DFT results

MgAlGaSnAs4 (I-4), at 2 GPa / r2SCAN+D3(BJ) / theoretical smallest direct gap: 1.409 eV
BSe (R3m), on the lattice of BS / GW (G0W0 from r2SCAN) / theoretical smallest direct gap: 4.838 eV
LiHfNO (Pmmn), in the LiTiNO lattice / AM05 / theoretical smallest direct gap: 1.050 eV
NaLa₂TaO₆ (P2₁/c) / HSE12s+SOC / theoretical smallest direct gap: 6.183 eV
LaBiO3 (R-3) / DFT-HSE06 / theoretical smallest direct gap: 4.088 eV
K₂Cd₂OSe₂ (C2/m) / evGW@r2SCAN / theoretical smallest direct gap: 2.933 eV
half-Heusler TiCoSb (F-43m), -1% uniaxial strain along [110] / sX-LDA / theoretical smallest direct gap: 1.853 eV
CdAlGaSe3Te (P1) / SOGGA11-X / theoretical smallest direct gap: 4.159 eV